First-principles data

Crystal & Symmetry & Theory & ΔH$_f$ [eV per atom] & experiment \\
\hline
tetragonal Cu$_2$CaGeTe$_4$ & I$\bar{4}$2m & hybrid DFT (HSE06) & -0.53 & - \\
rhombohedral CrFeO$_3$ & R3c & r²SCAN+U & -2.03 & - \\
tetragonal SnGa$_2$ZnP$_4$ & I$\bar{4}$ & DFT (r2SCAN) & -0.40 & - \\
monoclinic SrO$_2$ & C2/c & rev-vdW-DF2 & -2.11 & SrO2 (I4/mmm): formation enthalpy -633.4 kJ/mol (298 K) \\
hexagonal MgS & P6$_3$mc & DFT (r2SCAN) & -1.65 & MgS (Fm-3m): formation enthalpy -346 kJ/mol (298.15 K) \\
orthorhombic Sb$_2$Se$_2$S & Pnma & r²SCAN+rVV10 & -0.30 & - \\
GeSi8C9 & I-4m2 & hybrid DFT (HSE06) & -0.20 & - \\
orthorhombic Be$_2$MgScB$_8$ & Amm2 & DFT (r2SCAN) & -0.30 & - \\
A15 Ta$_3$Ge & - & DFT (r2SCAN) & -0.20 & - \\
orthorhombic Cu$_3$Na$_3$SeS$_2$ & Pmmn & r²SCAN+rVV10 & -0.74 & - \\
tetragonal Sc$_5$O$_4$N & I4/m & DFT (r2SCAN) & -2.98 & - \\
monoclinic BeB$_{10}$C$_4$ & C2 & r²SCAN+rVV10 & -0.01 & - \\